{"compound": "perovskite KNiF3", "space_group": "Pm-3m", "system": "+0.8% biaxial strain in the (001) plane", "method": "CHGNet 0.3.0+D3(BJ) (machine-learned potential)", "E_strained − E_unstrained [meV per atom]": 0.582, "average in-plane stress (tensile positive) [GPa]": 0.760}
{"compound": "TaNbC2", "space_group": "P-6m2, no. 187", "system": "-1.2% equibiaxial strain in (10-10)", "method": "PET-OMAD-S (machine-learned potential)", "E_strained − E_unstrained [meV per atom]": 6.295, "average in-plane stress (tensile positive) [GPa]": -7.651}